DFT results

- TiMnTe2 (R-3m): r2SCAN+rVV10 largest site-resolved magnetic moment 4.39 μ_B, μ_0M_s 0.00 T, energy change from FM to the most stable non-FM ordering -32 meV per magnetic atom